Calculated properties

We ran r2SCAN on SrCaPdSi3 [Fmmm] and found that its nearest-neighbour Pd–Si distance is 2.35 angstrom, its nearest-neighbour Si–Si distance is 2.36 angstrom, its nearest-neighbour Ca–Si distance is 3.25 angstrom and its nearest-neighbour Sr–Pd distance is 3.26 angstrom.